First-principles data

Within ωB97M-V/SMD//B3LYP-D4, the intermediate in the aqueous cleavage of the Al-N bond of Al(OH)2(H2O)-NHAl(OH)2(H2O) (a cluster model of AlN) by HBr (3 further explicit waters, etchant at 1 mol/L, its parts already together, a path on which the metal first binds the new group; at this point: with the bond whole and a new group other than water on the metal) is found to have a Wiberg bond order between the central Al and the leaving N of 0.43, an IAO charge on the central Al atom of 1.30 e, a q_IAO(leaving N) of -1.04 e and a Wiberg bond index (WBI) for the new Al-Br bond of 0.56.